First-principles data

## WC [P-6m2], WC-type structure, under a constant hydrostatic tension of 2 GPa, in shear on (0001) along [1-100], other stresses relaxed, stress and strain counted from the hydrostatic state
GGA-PBEsol results
remark: not checked against measurements
ideal shear strength (ISS) taken as the first peak in true stress: 36.2 GPa
critical engineering shear strain at the stress peak: 15.6 %

## Ag [Fm-3m], in shear on (001) along [110], other stresses relaxed
GGA-PBEsol results
remark: the same calculation in r2SCAN missed its lab check; in r2SCAN an instability sets in before the peak
ideal shear strength (ISS) taken as the first peak in true stress: 5.55 GPa

## Ti2AlC [P6_3/mmc], MAX-phase structure, in shear on (0001) along [1-100], other stresses relaxed
RPBE results
remark: the same calculation in r2SCAN missed its lab check
ideal shear strength (ISS) taken as the first peak in true stress: 8.63 GPa

## NbSi2 [P6222], C40 structure, in shear on (0001) along [01-10], other stresses relaxed
GGA-PBEsol results
remark: the same calculation in r2SCAN missed its lab check
ideal shear strength (ISS) taken as the first peak in true stress: 21.9 GPa

## BaTiO3 [P4mm], tetragonal perovskite structure, in shear on (011) along [100], other stresses relaxed
HSE06 on r²SCAN geometries results
remark: the same calculation in r2SCAN missed its lab check; in r2SCAN the structure is unstable, or nearly so, even before it's strained; earlier instabilities weren't tested
ideal shear strength τ_max (estimated at the strain where the r2SCAN stress peaks): 11.8 GPa

## TaAl3 [I4/mmm], D022 structure, in shear on (001) along [010], other stresses relaxed
r²SCAN results
remark: this method missed its lab check; in r2SCAN an instability sets in before the peak
ideal shear strength (ISS) taken as the first peak in true stress: 19.8 GPa
normalized ideal shear strength τ_max/G: 0.168

## InAs [F-43m], in shear on (001) along [110], other stresses relaxed
RPBE results
remark: the same calculation in r2SCAN missed its lab check
ideal shear strength (ISS) taken as the first peak in true stress: 6.29 GPa

## SnO2 [P4_2/mnm], rutile-type structure, in shear on (001) along [010], other stresses relaxed
r²SCAN results
remark: this method missed its lab check
ideal shear strength (ISS) taken as the first peak in true stress: 25.8 GPa
normalized ideal shear strength τ_max/G: 0.260

## In2O3 [Ia-3], bixbyite-type structure, in shear on (011) along [1-11], other stresses relaxed
GGA-PBEsol results
remark: the same calculation in r2SCAN missed its lab check; earlier instabilities weren't tested
ideal shear strength (ISS) taken as the first peak in true stress: 11.9 GPa

## CuAl2 [I4/mcm], C16 structure, in shear on (110) along [1-11], other stresses relaxed
r²SCAN results
remark: this method missed its lab check
ideal shear strength (ISS) taken as the first peak in true stress: 6.80 GPa
normalized ideal shear strength τ_max/G: 0.126

## Pd2Al3 [P-3m1], D513 structure, in shear on (11-20) along [0001], other stresses relaxed
r²SCAN results
remark: this method missed its lab check; the indices depend on the axes' setting, which may be turned 180° about c from the usual one
ideal shear strength (ISS) taken as the first peak in true stress: 9.44 GPa
normalized ideal shear strength τ_max/G: 0.129

## InP [F-43m], ordered alloy formed by replacing 1 out of every 8 P atoms with Bi, neutral In8P7Bi cell of symmetry F-43m, in shear on (111) along [11-2], other stresses relaxed
GGA-PBEsol results
remark: not checked against measurements; earlier instabilities weren't tested
ideal shear strength (ISS) taken as the first peak in true stress: 2.75 GPa
critical engineering shear strain at the stress peak: 19.2 %
change in ideal shear strength relative to the pure host: -30.9 %